DFT results

Crystal, Case, Functional, Remark, Vertical level above valence band of amorphous InGaZn4O7 (charge +1 to 0) [eV], Relaxation energy after the vertical transition (charge +1 to 0) [eV], Mass-weighted displacement ΔQ between the charge states (+1/0) [amu^½ Å]
C replacing Hf near the interface of an amorphous HfO2 layer on amorphous InGaZn4O7, "z = 1.2 Å into a-HfO2 (z = 0 at interface 1), bonding neighbors: 5 O", HSE06, one site in one model; a metastable level; includes a wider rearrangement of the stack; this method missed its lab check; includes rebonding, 3.28, 2.32, 22.0